Simulation summary

Calculations on KBaSb in P63/mmc with DFT (LDA) (remark: doubtful: it includes the strain energy of another functional's geometry) yield a ΔEf of -0.85 eV/atom.